compound  symmetry  system  theory  remark  substitutional energy [eV]
Hf5Ge3  P63/mcm  Pb substituting for Hf (8-fold site), 1 in 20  vdW-DF  doubtful: it includes the strain energy of another functional's geometry  3.34
hexagonal Mn$_{3}$Ge  P6$_{3}$/mmc, hexagonal  Ir incorporated on the Ge sublattice (IrGe), 1 out of 6  PBEsol  -  -0.17
Pt9ZnSn2  P4/mmm  Bi substituting for Sn, 1 in 8  optB88-vdW  doubtful: it includes the strain energy of another functional's geometry  1.29
K2SnHfSe4  P2/m  Sb substituting for Sn, 1 in 4  vdW-DF-cx  doubtful: it includes the strain energy of another functional's geometry  1.01
TaRu6Al5  C2/m  Au substituting for Ru (next to 7 Al, 6 Ru and 1 Ta), 1 in 18  optB86b-vdW  doubtful: it includes the strain energy of another functional's geometry  -0.04
K2NiF4-type ZrBa$_{2}$O$_{4}$  -  In incorporated on the Zr sublattice (InZr), 1 out of 5  r2SCAN+D3(BJ)  -  7.72
copper indium disulfide (CuInS$_{2}$)  R3m, rhombohedral  N incorporated on the S sublattice (NS) (next to 1 Cu and 3 In), 1 out of 14  N12  -  1.48
In$_{2}$Se$_{5}$  P1, triclinic  S incorporated on the Se sublattice (SSe) (site 4 of 5), 1 out of 20  r2SCAN  doubtful: it includes the strain energy of another functional's geometry  0.02